First-principles data

With r²SCAN, we obtain for Ce5Ru19P12 (P-62m) a volume of 15 Å³ per atom. Calculations on PdAg2Zn5 (I4/mmm, No. 139) with r²SCAN yield a volume of 15 Å³ per atom.